formula & space group & case & theory & remark & result \\
\hline
ordered Mg$_{0.875}$Zn$_{0.125}$ & I4/mmm, #139 & - & r2SCAN & - & Mg–Mg nearest-neighbor distance 3.01 Å; shortest Mg–Zn distance 3.01 Å \\
LaRh$_2$Sn$_2$ intermetallic & P4/nmm, #129 & - & r2SCAN & metallic, and in good metals electrons carry most of the heat & carrier thermal conductivity at 300 K according to the Wiedemann–Franz law 18 W/(m·K); ratio of bulk modulus to shear modulus 3.67; P-wave velocity V$_P$ 4.29 km/s; S-wave velocity V$_S$ 1.92 km/s; v$_m$ 2.16 km/s; T$_D$ 230 K; minimum lattice thermal conductivity κ$_{min}$ 0.58 W/(m·K) \\
TiMnRhGa & I-4m2 & - & r2SCAN & - & average partial charge on titanium by Bader partitioning 1.32 e; average partial charge on manganese by Bader partitioning 0.25 e; average partial charge on rhodium by Bader partitioning -1.41 e; average partial charge on gallium by Bader partitioning -0.16 e \\
BaEuHgTe3 & Cmcm & 151Eu Mössbauer spectrum & r2SCAN+rVV10 & - & isomeric shift of Eu referred to EuF$_3$ -11.9 mm/s; europium nuclear quadrupole coupling e²Qq -3.83 mm/s; EFG tensor eigenvalue V$_{zz}$ for Eu -3.05 ×10²¹ V/m²; quadrupole asymmetry parameter for europium 0.54 \\
MgFe$_2$Rh$_4$Al intermetallic & P4/mmm, #123 & - & r2SCAN & - & net spin moment 1.13 μ_B/atom \\
Ti2Pd2InGa & P-6m2 & - & r2SCAN & metallic, and in good metals electrons carry most of the heat & carrier thermal conductivity at 300 K according to the Wiedemann–Franz law 16 W/(m·K); ratio of bulk modulus to shear modulus 2.81; P-wave velocity V$_P$ 4.94 km/s; S-wave velocity V$_S$ 2.43 km/s; v$_m$ 2.72 km/s; T$_D$ 320 K; minimum lattice thermal conductivity κ$_{min}$ 0.85 W/(m·K) \\
Na2Pb2US6 & C2/m & - & HSE06 & - & calculated E$_g$ 1.89 eV \\
Hf5Ge3N & P63/mcm & - & r2SCAN & - & plasma frequency ω$_p$ 2.71 eV; RMS Fermi velocity 3.89 ×10⁵ m/s; electrical resistivity times electron MFP 27.3 ×10⁻¹⁶ Ω m²; minimum plasma frequency 2.31 eV; max. plasma freq. 3.39 eV; best-axis ρλ 19.3 ×10⁻¹⁶ Ω m² \\
Ag$_5$Zn$_2$Ga$_5$ intermetallic & C2/m, #12 & - & r2SCAN & - & rigidity modulus 20.1 GPa; Young's modulus (Y) 55.2 GPa; Poisson's ratio σ 0.38; calculated density 8.05 g/cc; bulk modulus B 67.4 GPa; universal anisotropic index 1.8 \\
Sr$_3$Au$_4$Zn$_4$ intermetallic & Immm, #71 & - & r2SCAN & - & shortest Au–Zn distance 2.57 Å; shortest Sr–Au distance 3.34 Å \\
tantalum molybdenum boride (TaMoB$_3$) & Cmcm, #63 & - & r2SCAN & - & imaginary part of the interband dielectric function at 0.5 eV 59; imaginary part of the interband dielectric function at 0.75 eV 58; imaginary part of the interband dielectric function at 1 eV 62; imaginary part of the interband dielectric function at 1.25 eV 54; imaginary part of the interband dielectric function at 1.5 eV 43; imaginary part of the interband dielectric function at 2 eV 26 \\
Ba2Zn6Sn3 & P-62m & - & r2SCAN & - & calculated SOC-corrected band gap 0.00 eV \\
nickel iridium phosphide (NiIrP) & F$\bar{4}$3m, #216 & 193Ir Mössbauer spectroscopy & r2SCAN & - & iridium isomer shift referenced to metallic iridium -0.15 mm/s; Ir Mössbauer ΔE$_Q$ 0.00 mm/s \\
TiFeRhGa intermetallic & F$\bar{4}$3m, #216 & - & r2SCAN & - & atomic volume 13.1 Å3/atom \\
barium scandium selenide (BaScSe$_3$) & C2/m, #12 & - & r2SCAN+rVV10 & - & electron effective mass 0.80 m0 \\
lithium magnesium tantalum oxide (Li$_3$Mg$_2$TaO$_6$) & C2/m, #12 & - & r2SCAN & - & shortest Ta–O distance 1.99 Å; shortest Mg–O distance 2.08 Å; shortest Li–O distance 2.14 Å \\
C12H10BrN3O2S & P-1 & - & r2SCAN+rVV10 & - & shortest C–Br distance 1.90 Å \\
ordered CuIn$_{0.5}$Al$_{1.5}$ & P$\bar{4}$m2, #115 & - & r2SCAN & - & atomic volume 16.9 Å3/atom \\
thallium strontium cerium chloride (TlSrCeCl$_6$) & P$\bar{3}$1c, #163 & - & HSE06 & - & calculated E$_g$ 4.83 eV \\
rubidium lithium neptunium selenide (RbLiNpSe$_3$) & P2$_1$/m, #11 & - & r2SCAN+rVV10 & - & conduction-band density-of-states effective mass 12 m0; effective DOS N$_c$ (T = 300 K) 1e+21 cm⁻³; energy offset of the next same-spin conduction band 0.08 eV; effective hole mass 2.5 m0; valence-band density-of-states effective mass 4.2 m0; hole effective density of states (Nv) at 300 K 2.1e+20 cm⁻³ \\
SrLiTeBr & R$\bar{3}$m, #166 & - & r2SCAN+rVV10 & - & calculated minimum direct band gap with spin-orbit coupling 3.41 eV \\
NiCu$_2$Zn intermetallic & P4/mmm, #123 & - & r2SCAN & - & Cu–Cu nearest-neighbor distance 2.51 Å; shortest Ni–Zn distance 2.51 Å \\
LaPt3As & P4/nmm & - & r2SCAN & - & imaginary part of the interband dielectric function at 0.5 eV 41; imaginary part of the interband dielectric function at 0.75 eV 35; imaginary part of the interband dielectric function at 1 eV 36; imaginary part of the interband dielectric function at 1.25 eV 33; imaginary part of the interband dielectric function at 1.5 eV 27; imaginary part of the interband dielectric function at 2 eV 17 \\
Ca$_5$Zn$_3$ intermetallic & P4/mmm, #123 & - & r2SCAN & - & rigidity modulus 19.2 GPa; Young's modulus (Y) 46.9 GPa; Poisson's ratio σ 0.22; calculated density 2.86 g/cc; bulk modulus B 28.0 GPa; universal anisotropic index 0.16 \\